## MoC gate on 2.5 nm of HfO2 over 0.7 nm of interfacial SiO2 (2 Al in the atomic plane of the cap)
DFT-PBE results
ideal work of adhesion: 5.21 J m⁻²

## type-B CoSi2/Si interface with 1/3 ML B in plane 1 and a doping concentration of 3 × 10²⁰ cm⁻³
DFT-PBEsol results
ideal work of adhesion: 3.06 J m⁻²

## TiN on 2.3 nm HfO2 and 0.5 nm SiO2, oxygen plane with 3 N
PBEsol rigid separation results
ideal work of adhesion: 7.44 J m⁻²

## Σ5(210) grain boundary in copper with segregated yttrium
Our DFT code (PBE) results
ideal work of adhesion: 2.45 J m⁻²
segregation energy E_seg: -1.58 eV per solute
grain boundary embrittling potency: -0.269 eV per solute
segregation energy for the most loosely bound solute: -1.58 eV

## gate stack of WC, 2.3 nm of HfO2 and 0.5 nm of interfacial SiO2 with 1 yttrium atom(s) incorporated in the cap plane and 3 nitrogen atom(s) in the oxygen plane
PBEsol rigid separation results
ideal work of adhesion: 7.79 J m⁻²

## high-k/metal gate stack of TiC over 2.5 nm HfO2 over 0.7 nm SiO2 with 3 N incorporated in the oxygen plane and 4 Al in the contact plane
DFT-PBE results
ideal work of adhesion: 5.86 J m⁻²

## Al/GaP(110) interface with an interlayer of 1 atomic layers of Si
DFT-PBEsol results
ideal work of adhesion: 2.39 J m⁻²

## Zr3Si5 on Si, Sc first, 1/3 Ga in plane 2, doped to 3 × 10²⁰ cm⁻³
DFT-PBEsol results
ideal work of adhesion: 2.75 J m⁻²

## Cu Σ5(210) grain boundary co-doped with O and Zr
Our DFT code (PBE) results
ideal work of adhesion: 1.70 J m⁻²
segregation energy E_seg: -2.23 eV per solute
GB excess volume: 1.21 Å

## Cu Σ5(100) twist grain boundary co-doped with Nb and Zr
VASP (PBEsol) results
ideal work of adhesion: 3.24 J m⁻²
grain boundary embrittling potency: -0.635 eV per solute
GB excess volume: 1.36 Å

## HfN/3 nm HfO2/0.5 nm SiO2 gate stack whose O layer contains 2 C and 1 N
DFT-PBE results
ideal work of adhesion: 8.34 J m⁻²